With PBE+U, we obtain for Cr2 Fe2 O9 Sc2 in #55 a largest local magnetic moment (spin contribution) of 4.240 μ_B.
With LDA (VWN), we obtain for In2ClI in Amm2 a harmonic mean of the directional hole effective masses of 0.322 mₑ.
With DFT (PBEsol), we obtain for As3 Ga5 Sb2 in #8 (-1.2% biaxial strain in the (001) plane) an E_strain of 2.808 meV/atom and a mean in-plane normal stress in the tension-positive convention of -1.422 GPa.
Calculations on a sheet of ZrNBr with PET-OMat-S (machine-learned potential) (remark: without LO-TO splitting) yield a top zone-centre optical mode of 620 1/cm.